DFT results

| Compound | Symmetry | Functional | Calculated band-gap energy [eV] |
|---|---|---|---|
| Ba1 C1 O3 | I4₁ | hybrid DFT (HSE06) | 5.39 |